Simulation summary

compound  symmetry  method  result
NiCo3GeSi3  R3  PET-OMat-S (machine-learned potential)  C44 82.48 GPa; Poisson's ratio (Voigt–Reuss–Hill average) 0.297; longitudinal acoustic velocity (polycrystalline average) 6.575 km/s; polycrystalline transverse sound velocity 3.535 km/s; elastic Debye temperature θD 522.5 K
Y2LuInO  P4/mmm, No. 123  r²SCAN+D3(BJ)-ATM  cell volume per atom 21.0 Å^3/atom
MoAgGa2  P4/mmm, No. 123  HSE06  softest optical mode frequency at q = 0 (negative if unstable) 125.5 1/cm
AlBSb2  P-4m2, No. 115  r2SCAN  softest optical mode frequency at q = 0 (negative if unstable) 57.16 1/cm